| compound | system | functional | remark | result |
|---|---|---|---|---|
| reaction Ru(CH2CHCH2)2(cod)* → Ru(CH2CHCH2)(cod)* + CH2CHCH2* on Ru(0001) precovered with 10.1 H per nm² | 1.59 nm² cell, cod: 1,5-cyclooctadiene | harmonic transition-state theory on rev-vdW-DF2 | this method missed its lab check on clean surfaces' barriers; the search may have missed a lower arrangement of the layer; may be too fast, as any rise to the separated fragments isn't counted | log10 of the forward rate constant in s⁻¹ (200 °C) 7.0; log10 of the forward rate constant in s⁻¹ (300 °C) 8.1; log10 of the forward rate constant in s⁻¹ (400 °C) 8.8 |
| CF3CO* → CCF3* + O* on Rh(100) | - | harmonic transition-state theory on rev-vdW-DF2 | this method missed its lab check on barriers | log10 of the forward rate constant in s⁻¹ (200 °C) 2.4; log10 of the forward rate constant in s⁻¹ (300 °C) 4.3; log10 of the forward rate constant in s⁻¹ (400 °C) 5.6; log10 of the backward rate constant in s⁻¹ (300 °C, per site at unit coverages) 1.1 |